DFT results

compound  system  functional  remark  ¹⁷O quadrupole coupling C_Q (eQV_zz/h) [MHz]
amorphous InGaZnO4 of low density (5.53 g/cm³)  O atom (bonded to 2 In, 1 Ga and 1 Zn; 3.50 Å from the defect) at interstitial H (charge +1; as a hydroxyl; nearest metals Zn at 2.5 Å, Ga at 2.7 Å, In at 2.8 Å, Zn at 2.9 Å and Zn at 3.0 Å)  HSE06 on r²SCAN geometries  such values missed their lab check; a learned potential made the glass  1.28